At the rev-vdW-DF2 level, the (10-10) surface plane of calcium gold tin germanide (Ca3AuSn3Ge2) [P-62m] (19.6-Å-thick slab) (remark: doubtful: it includes the strain energy of another functional's geometry) shows a surface energy per unit area of 0.65 J m⁻².
According to HSE12, magnesium lanthanum germanide (Mg3La4Ge) [P4/mmm] has an electronic DOS in a window of about ±0.4 eV centered on the Fermi energy of 0.655 states/eV per atom.
According to r2SCAN+SOC, the (311) surface plane of IrSn2 intermetallic [Fm-3m] (9.6-Å-thick slab) has a surface energy per unit area of 1.23 J m⁻².
At the r2SCAN meta-GGA level, neutral antisite Pd on the Ta sublattice in Ta2Pd9Au intermetallic [P4/mmm] (periodic cell with 24 atoms) shows an electronic DOS in a window of about ±0.4 eV centered on the Fermi energy of 0.639 states/eV per atom.